1. a 5-layer stack of WSe2 in AbA BcB CbC BaB AbA stacking, sites lettered from the bottom, anions in capitals: r²SCAN+rVV10 (remark: not checked against measurements) average electrostatic potential at the atoms of layer 5 relative to those of layer 4 (layers numbered from the bottom) -7.9 mV, interlayer electron transfer from layer 4 up to layer 5 0.08 ×10¹² cm⁻²
2. F-Si(110) surface with each top Si atom singly terminated, etch step (*Si)(*SiF)SiF2 + H(g) → (*Si)SiHF2 + *SiF• (H• breaking the Si-Si chain bond; once the site has reacted with 1 F2), 1.25 nm² cell: rev-vdW-DF2//r²SCAN+rVV10 (remark: not checked against measurements) relative energy of the product (separated reactants = 0) -1.35 eV
3. In2O3 (Ia-3) with Sn on 6.25% of the In sites (1.9×10²¹ cm⁻³), periodic array of neutral dopants, site beside 6 O, at the undoped r2SCAN lattice, site symmetry -3: r²SCAN (remark: not checked against measurements; another form is close in energy, and other methods may prefer it) SOC correction to EF − EC in a rigid-band model of the pristine host at equal electron density -0.002 eV
4. substrate-free ZrO2 film with a thickness of 7 cation layers, cut parallel to the (101) plane of the polar Pca21 crystal, polar axis c, bare: r²SCAN+rVV10 (remark: the same calculation in HSE06 missed its lab check; it may have no barrier to the lower form; only metastable; the k-mesh can miss a band edge) ionization energy from the bulk VBM at the positive polar surface 6.07 eV, ionization energy from the bulk VBM at the negative polar surface 7.50 eV
5. LuSi [Cmcm], Lu-Si divacancy: RPBE + transition-state theory with r²SCAN vibrations (remark: the same calculation in r2SCAN missed its lab check on diffusion in compounds) log10 Dd ∥ c (defect diffusivity in cm²/s, T = 300 °C) -12.4
6. gas-phase I-loss channel [InFI]⁺ → [InF]⁺ + I: ωB97M-V//ωB97X-D3(BJ) (remark: not checked against measurements) D(0 K) 2.64 eV
7. the aqueous half-reaction [CrO3Cl]⁻ + 2 H2O + 3 H⁺ + 3 e⁻ ⇌ [CrCl(OH)3(H2O)2]⁻: ωB97M-V/SMD//B3LYP-D4 with no outer waters (remark: this method missed its lab check; the method's mean absolute error on like measurements is 0.49 V) standard reduction potential vs. SHE 1.17 V
8. pristine W(110), reaction C2H5S* → C2H5* + S* at a full inhibitor layer of diethyl sulfide (bound by Et2S → C2H5S* + C2H5*; 2.7 per nm²), 1.48 nm² cell: transition-state theory on optB88-vdW//r²SCAN+rVV10 (remark: r2SCAN+rVV10 missed its lab check on layers' densities and losses; the products may lie far above their lowest places) base-10 logarithm of the reverse rate coefficient in s⁻¹ at 250 °C 3.1
9. aqueous cleavage of the Ga-O bond of Ga(OH)2(H2O)-OIn(OH)2(H2O) (a cluster model of an oxide of In, Ga, Zn or Sn, such as IGZO or ITO) by oxalic acid, 3 further explicit waters, etchant at 1 mol/L, a path on which the metal first binds the new group: ωB97M-V/SMD//B3LYP-D4 (remark: this method missed its lab check; the change with temperature is unreliable; the metal has fewer neighbors than in many solids, so may react far more easily than its film; the metal may hold too few waters; ωB97M-V's barriers on metals are below measured ones; forms with a further bridge, which can be much lower, were left out) Gibbs free energy barrier at 80 °C (largest rise from the reactants or any preceding minimum) 42.6 kJ mol⁻¹, log₁₀(k_TST/s⁻¹) per bond (80 °C, [etchant] = 1 M) 6.6
10. shorted metal-ferroelectric-metal structure of Pca2_1 ZrO2(001) with B-terminated ZrB2(0001) as top and bottom electrodes, 8 cation planes thick, AlB2-type ZrB2 strained to fit the film, abrupt single-domain model, polarization counted from cubic fluorite, planes counted from the interface that the polarization points away from: r²SCAN+rVV10 (remark: not checked against measurements) plane-resolved DOS at E = EF in cation plane no. 1 0.041 per eV per cation, plane-resolved DOS at E = EF in cation plane no. 2 0.0016 per eV per cation, plane-resolved DOS at E = EF in cation plane no. 3 9.6e-05 per eV per cation, plane-resolved DOS at E = EF in cation plane no. 4 1e-05 per eV per cation, plane-resolved DOS at E = EF in cation plane no. 5 1.9e-05 per eV per cation, plane-resolved DOS at E = EF in cation plane no. 6 0.00021 per eV per cation
11. zincite (ZnO), tin–nitrogen complex (SnZn–NO), charge +1, atom: O with 1 Sn at 2.00 Å and 3 Zn at 2.03 to 2.08 Å, 2.0 Å from the defect: PBEsol ΔSCF on r²SCAN geometries (remark: such values missed their lab check) O 1s core-level shift (CLS) referenced to the ideal bulk crystal 1.06 eV
12. atomic Br (one atom) on free-standing graphene with a single-ring hexavacancy lined by 6 N atoms in place of its rim carbons, at the transition state for passing through: r²SCAN+rVV10 (remark: the spin state depends on the k-mesh) total magnetization 2.01 μB